According to RPBE//r²SCAN+rVV10, the reaction SiCl4(g) → SiCl3* + Cl* (dissociative adsorption; SiCl3 goes to the C atom and Cl to the Si atom) at an atom of a step's edge and the lower terrace's nearest (bare C and bare Si) on otherwise H-terminated 4H-SiC(0001) with bilayer steps (2.62 nm² cell) (remark: r2SCAN+rVV10 missed its lab check on barriers) has an Ea from the adsorbed state of 0.72 eV, a transition-state energy relative to the separated reactants of 0.93 eV, a reverse activation energy of 1.76 eV and an overall barrier height, largest energy difference between any state and a later, higher one of 0.93 eV.
According to HSE06-D3(BJ)//r²SCAN+rVV10 with a ωB97M-V cluster correction, the reaction SnCl2(g) + H* → SnHCl2* (insertion in a surface bond) at a surface Si atom on H-terminated Si(110) (1.25 nm² cell) (remark: not checked against measurements) has an activation energy Ea measured from the adsorbed state of 1.78 eV, a transition-state energy relative to the separated reactants of 1.13 eV, a reverse activation energy of 1.65 eV and a largest energy rise from any state to any later state along the reaction coordinate of 1.78 eV.
At the r²SCAN on r²SCAN+rVV10 geometries level, the reaction Zn-O + H2O → Zn-OH + H-O of one molecule with one Zn-O bond in non-crystalline Zn2SiO4 (at the bond with the lowest transition state found) (remark: barely checked against measurements; a learned potential made the glass; probably about 0.2 eV too low, to judge by coupled cluster on molecules; the search is unsure in glasses with a metal; the molecule may have easier ways to react; the attacked bond doesn't fully break; includes the molecule's move from another atom, where it may react more easily) shows a reaction barrier measured from the molecule's most stable state beside the bond of 0.26 eV.
According to r²SCAN+rVV10, the reaction AlMe3 → AlMe2* + Me* (dissociative adsorption) on bare Mo(110) surface (1.12 nm² cell) (remark: this method missed its lab check on barriers; no saddle was found; the barrier from the intact adsorbed state is unknown) has an activation energy relative to the initial point of the path of 0.00 eV.
At the r²SCAN+rVV10 level, the etch step *WI3 + *I → WI4(g) (the W is an adatom, and takes I from the terrace) on W(110) with 0.9×10¹⁴ I/cm² on its terrace (1.13 nm² cell) (remark: not checked against measurements; a lower path may exist; no saddle was found; the initial surface has a lower form; the open-shell product is less sure) shows an activation barrier of 8.01 eV.
At the r²SCAN+rVV10 level, the reaction Hf-O + H2O → Hf-OH + H-O of one molecule with one Hf-O bond in non-crystalline HfAl2O5 (at one 2.07 Å bond picked for a low transition state, with the attacked Hf bonded to 7 O, and the leaving O to 2 Al and 1 Hf at angles of 103° and 104° to the bond) (remark: barely checked against measurements; a learned potential made the glass; other bonds change too; probably about 0.2 eV too low, to judge by coupled cluster on molecules; the search is unsure in glasses with a metal; the attacked bond doesn't fully break) shows a reaction barrier measured from the molecule's most stable state beside the bond of 0.42 eV.
At the rev-vdW-DF2//r²SCAN+rVV10 level, the etch step CHF3(g) → CHF2 (on 2 Ru) + F (on 1 Al and 1 Ru) (CHF3 breaking its C-F bond) on adsorbate-free RuAl(110) (1.00 nm² cell) (remark: not checked against measurements; a lower path may exist; its electronic state is in doubt; r2SCAN+rVV10's magnetism here may be an artefact) shows an Ea from the adsorbed state of 1.23 eV, a transition-state energy relative to the separated reactants of 1.05 eV, a reverse activation energy of 2.06 eV and a maximum energy climb along the reaction path, from any state to a later one of 1.23 eV.
According to HSE06-D3(BJ)//r²SCAN+rVV10, the reaction N-H* + N-SiCl3* → (N)2SiCl2* + HCl (later ligand exchange; following N-H* + SiCl4 → N-SiCl3* + HCl; the grafted Si is bonded to one NH of the surface) on β-Si3N4(0001) with 6.0 NH2 and 6.0 NH per nm² (1.50 nm² cell) (remark: r2SCAN+rVV10 missed its lab check on barriers) has an activation barrier of 1.92 eV and a backward barrier from the adsorbed products of 1.67 eV.
According to r²SCAN+rVV10, the reaction AcOH → C2H3O2* + H* (by C-H scission; AcOH = acetic acid) on bare Cu(111) (0.88 nm² cell) (remark: this method missed its lab check on barriers) has an activation barrier relative to the adsorbed state of 1.30 eV and a transition-state energy relative to the separated reactants of 0.63 eV.
According to RPBE//r²SCAN+rVV10, the reaction Ge-H* + HfCl4 → Ge-Cl* + HfHCl3 (ligand's swap with surface hydrogen) on Ge(100)-(2×1), with one H on each dimer atom (1.28 nm² cell) (remark: not checked against measurements) has an Ea from the adsorbed state of 0.96 eV, a transition-state energy relative to the separated reactants of 1.47 eV, a backward barrier from the adsorbed products of 0.06 eV and a ΔE‡_overall, largest rise from any state to a subsequent one, desorption step included of 1.47 eV.
According to r²SCAN+rVV10, the reaction GeH4(g) → GeH3* + H* (dissociative adsorption) at the two atoms of one dimer (bare Si and bare Si) on clean (2×1)-reconstructed Si0.5Ge0.5(001) under −2.0% epitaxial strain, matched to Si (2.36 nm² cell) (remark: this method missed its lab check on barriers; one random arrangement of the alloy) has an Ea from the adsorbed state of 0.53 eV, a transition-state energy relative to the separated reactants of -0.03 eV, a reverse activation energy of 2.29 eV and an overall barrier height, largest energy difference between any state and a later, higher one of 0.53 eV.
According to rev-vdW-DF2//r²SCAN+rVV10, the reaction C3H8(g) → CH(CH3)2* + H* (dissociative adsorption; CH(CH3)2 goes to the Ga atom and H to the N atom) at two bonded surface atoms (bare Ga and bare N) on unpassivated clean GaN(10-10) surface (1.32 nm² cell) (remark: r2SCAN+rVV10 missed its lab check on barriers) has an Ea from the adsorbed state of 1.16 eV, a transition-state energy relative to the separated reactants of 0.76 eV, a reverse activation energy of 2.34 eV and an overall barrier height, largest energy difference between any state and a later, higher one of 1.16 eV.
According to r²SCAN+rVV10, the etch step *InF + HF(g) → *InF-F + H (on 1 O) (HF splitting its H-F bond; once the site has reacted with 1 HF) on amorphous InGaZnO4 with no adsorbates or capping groups (at a site with one In that starts bonded to O at 1.98, O at 2.07, O at 2.15, O at 2.56 and F at 2.09 Å, 1.16 nm² cell) (remark: not checked against measurements; no saddle was found; one patch of a glass that a learned potential made; the barrier from the intact adsorbed state is unknown) has a barrier height above the first point on the reaction path of 0.00 eV.
According to rev-vdW-DF2//r²SCAN+rVV10, the reaction Mg(C5H5)2(g) + NH2* → NH(MgC5H5)* + C5H6(g) (exchange with a surface group; the two bonds swap partners) at a surface In atom on otherwise clean InN(10-10) (a neighbouring N bears H, 1.61 nm² cell) (remark: not checked against measurements; a higher saddle may lie on the way; a lower path may exist; the saddle covers only a later part of the step; the surface rearranged as it relaxed) has an activation energy relative to the initial point of the path of 2.19 eV, a transition-state energy relative to the separated reactants of -0.07 eV and a backward barrier from the adsorbed products of 1.21 eV.
At the HSE06-D3(BJ)//r²SCAN+rVV10 level, the reaction Al (second layer) + Ge (top layer) → Al (top layer) + Ge (second layer) (direct exchange between the top two layers; the two bonded atoms swap places directly, with no adatom or vacancy to help) on clean Ge(001)-(2×1) surface (2.56 nm² cell) (remark: not checked against measurements; its electronic state is in doubt) shows an activation barrier of 1.47 eV and a reverse activation energy of 1.85 eV.
At the r²SCAN on r²SCAN+rVV10 geometries level, the reaction Si-C + H2O → Si-OH + H-C of one molecule with one Si-C bond in hydrogenated amorphous silicon carbide (SiC:H) with 42% H (modelled as Si40C44H60) (at the bond with the lowest transition state found) (remark: barely checked against measurements; the glass is a bond-switching model; probably about 0.2 eV too low, to judge by coupled cluster on molecules) shows a reaction barrier measured from the molecule's most stable state beside the bond of 0.99 eV.